Calculated properties

## h-BN (P63/mmc), N on B's site, at the measured lattice, charge -1, spin 1/2, about Cs symmetry
HSE06 results
remark: a lower, rearranged state exists
total spin population on the B atoms: 0.15 electrons
total spin population on the N atoms: 0.85 electrons